At the HSE06 level, the lithium manganese chloride Li6MnCl8 (#225) shows a highest spin magnetic moment among all atomic sites of 4.484 μ_B.
According to PBE0@PBE, a nitrogen substitutional on oxygen (site 2 of 3) in Al2 As2 Cs2 O7 (#5) (site fraction 1/14) (remark: doubtful) has a theoretical max. energy gap near EF of 3.303 eV.